DFT results

r2SCAN predicts that the complex formed by a Ca substitutional on Al and a Ca substitutional on Al in α-aluminum oxide (space group R3̄c) (in its lowest form at each charge) (remark: not checked against measurements) has a P_min (q = 0), lowest principal value of the elastic dipole tensor Pij (P > 0 for expansion) of 29.4 eV, a second-largest principal component of the elastic dipole tensor for charge state 0 (positive if the defect expands the lattice) of 40.1 eV and an elastic dipole tensor, max. principal value (q = 0, > 0 for expansion) of 51.1 eV.
PBEsol gives the complex formed by a Hf substitutional on Ga and a Ga monovacancy in gallium(III) arsenide (GaAs) (in the lowest form on its migration path) (remark: a rival form or path lies close; the same calculation in r2SCAN missed its lab check) a min eig(Pij), elastic dipole tensor, q = -2, EF − E_VBM = 0 (positive for expansion) of -5.5 eV, an intermediate principal component of the defect elastic dipole in charge state -2, Fermi energy at the valence-band maximum, positive for a defect that expands the host of -3.6 eV and a largest principal value of the elastic dipole tensor in charge state -2 with the Fermi level at the VBM (positive for lattice expansion) of -3.5 eV.